Calculated properties

Compound & Symmetry & Functional & Mean distance from Cd to its 6 nearest neighbours [Å] \\
\hline
MgCd$_2$Zn$_3$O$_6$ & Pmmm, No. 47 & DFT (PBEsol) & 2.265 \\